Computed values

r2SCAN meta-GGA predicts that Ti2Co3Ni in R-3m, #166 has a mean Co spin magnetic moment including the spin polarization it induces of 0.93 μB.
r2SCAN+rVV10 gives La6P2Te3Se in C2/m, #12 a reflectance (λ = 450 nm) of 25 %, a reflectance (λ = 550 nm) of 21 %, a reflectance (λ = 633 nm) of 12 % and a reflectance (λ = 650 nm) of 11 %.
GW (G0W0@r2SCAN) gives La3BO3N2 in Pnma, #62 a theoretical smallest direct band-gap energy Eg,dir of 2.38 eV, a quasiparticle weight at the valence band maximum of 0.77, a quasiparticle weight at the conduction band minimum of 0.82, a theoretical Eg (with SOC) of 2.38 eV and a theoretical minimum direct band gap with spin-orbit coupling of 2.38 eV.
r2SCAN meta-GGA predicts that Ti2Rh3Sn2 in R3m, #160 has a density of electronic states at εF of 0.76 per eV per atom.
r2SCAN meta-GGA gives La2Co3NiSi4 in P-4m2, #115 a La 5d PDOS at EF (states/eV/La atom) of 0.66, a La 4f PDOS at EF (states/eV/La atom) of 0.072, a Co 3d PDOS at EF (states/eV/Co atom) of 0.68, a Ni 3d PDOS at EF (states/eV/Ni atom) of 0.52 and a Si 3p PDOS at EF (states/eV/Si atom) of 0.29.
r2SCAN meta-GGA predicts that Nb6NiAs2 in P-62m, #189 has a formation energy per atom of -0.42 eV/atom.
r2SCAN meta-GGA predicts that La3Rh2Ga4 in C2/m, #12 has a plasma frequency of 2.62 eV, an RMS Fermi velocity of 2.84 ×10⁵ m/s, a product of resistivity and mean free path of 22.2 ×10⁻¹⁶ Ω m², a lowest plasma frequency ωp of 2.31 eV, an ωp,max of 2.85 eV and a ρ × λ (best axis) of 19.9 ×10⁻¹⁶ Ω m².
r2SCAN+rVV10 predicts that YScAsTe in R3m, #160 has a visible light transmission (VLT) through a 10 nm film of 43 %, a width of the photon-energy range with hyperbolic dispersion of 0.45 eV and an average interband ε₂ between 800 and 2500 nm of 4.9.
r2SCAN meta-GGA gives Ni3RhPd in P-1, #2 a principal component of the electric field gradient at the rhodium site of 0.60 ×10²¹ V/m², a (Vxx − Vyy)/Vzz at the Rh site of 0.58, a principal component of the electric field gradient at the palladium site of -1.45 ×10²¹ V/m², a (Vxx − Vyy)/Vzz at the Pd site of 0.91, an absolute value of eQV_zz/h at the palladium nucleus of 23.1 MHz and a highest NQR transition frequency for Pd of 6.21 MHz.
r2SCAN meta-GGA predicts that Zr3Pd4Ge2Si2 in Immm has a Ge 4p orbital occupancy per atom of 3.0, a centroid of the occupied Ge 4p PDOS (EF = 0) of -3.56 eV, a Si 3p orbital occupancy per atom of 3.0 and a centroid of the occupied Si 3p PDOS (EF = 0) of -4.06 eV.
r2SCAN+U gives Cu4O(SeO3)3 in P-1 a Cu 3d orbital occupancy per atom of 9.2, a VBM-referenced center of mass of the occupied Cu 3d partial DOS of -3.32 eV, a Se 4p orbital occupancy per atom of 2.1, a VBM-referenced center of mass of the occupied Se 4p partial DOS of -5.11 eV, an O 2p orbital occupancy per atom of 5.0 and a VBM-referenced center of mass of the occupied O 2p partial DOS of -3.23 eV.
r2SCAN meta-GGA gives lanthanum aluminate (LaAlO3) in P-1, #2 a La 5d orbital occupancy per atom of 1.1, a VBM-referenced center of mass of the occupied La 5d partial DOS of -2.01 eV, a La 4f orbital occupancy per atom of 0.2, a VBM-referenced center of mass of the occupied La 4f partial DOS of -1.11 eV, an Al 3p orbital occupancy per atom of 0.6 and a VBM-referenced center of mass of the occupied Al 3p partial DOS of -2.73 eV.